First-principles data

reduced-density amorphous InGaZnO4 (ρ = 4.75 g cm⁻³), In atom (bonded to 5 O at 2.03 to 2.28 Å), defect-free, melt-quenched sample 1 / r²SCAN (remark: such values missed their lab check, which had only other elements; a learned potential made the glass) / ¹¹⁵In nuclear quadrupole coupling constant (C_Q): 232 MHz / η (EFG): 0.86